Computed values

compound & symmetry & method & heat of formation [eV/atom] \\
\hline
MgS2O3 & Pnma & r²SCAN & -1.56 \\